- Sr2FeZnO6 (strontium iron zinc oxide) (Fm-3m): TM density of states within about 0.2 eV of the Fermi level 0.456 states/eV per atom, spin polarisation near the Fermi level -79.33 %, largest spin moment on one atom 2.318 μB
- ZrMnGe (P-62m), spins parallel: AM05 density of states within about 0.2 eV of the Fermi level 0.725 states/eV per atom, spin polarisation near the Fermi level 13.13 %, largest spin moment on one atom 2.642 μB
- NbMoN2 (niobium molybdenum nitride) (P-3m1): LDA density of states within about 0.2 eV of the Fermi level 0.400 states/eV per atom, mean Fermi velocity 5.971 10⁵ m/s
- Zr3Ti3GaBi2 (P-62m), +2.4% biaxial strain in the (0001) plane, other dimensions held: PBEsol density of states within about 0.2 eV of the Fermi level 0.444 states/eV per atom, energy relative to the unstrained cell 17.90 meV/atom, mean in-plane stress, positive in tension 5.761 GPa
- ε1-Cu3Ge (Pmmn), +1% uniaxial strain along [100]: SOGGA11 density of states within about 0.2 eV of the Fermi level 0.279 states/eV per atom
- Ni-Co-Sn compound Ni4CoSn (C2/m): rVV10+SOC density of states within about 0.2 eV of the Fermi level 1.092 states/eV per atom, largest spin moment on one atom 1.318 μB, largest orbital moment on one atom, in size 0.079 μB
- Co-Pd compound CoPd (R-3m), at 6 GPa: LDA density of states within about 0.2 eV of the Fermi level 1.067 states/eV per atom, mean Fermi velocity 3.638 10⁵ m/s, spin polarisation near the Fermi level -72.02 %, largest spin moment on one atom 1.826 μB, magnetocrystalline anisotropy (positive for an easy axis) 0.127 meV/atom, magnetocrystalline anisotropy per volume (positive for an easy axis) 1.635 MJ/m³ [observed: CoPd (phase not stated) at ambient pressure: ordered moment 1.97 μB (for Co, neutron diffraction)]
- Ni-Al compound NiAl2 (C2/m), +1.5% biaxial (100) strain at constant perpendicular cell length: r2SCAN density of states within about 0.2 eV of the Fermi level 0.377 states/eV per atom, energy relative to the unstrained cell 5.326 meV/atom, mean in-plane stress, positive in tension 4.278 GPa